{"compound": "Ba4LaPt3O12", "space_group": "C2/m, #12", "method": "r2SCAN meta-GGA", "formation enthalpy [eV atom⁻¹]": -2.07}
{"compound": "GaSbO3", "space_group": "R-3, #148", "method": "r2SCAN+rVV10", "formation enthalpy [eV atom⁻¹]": -1.77}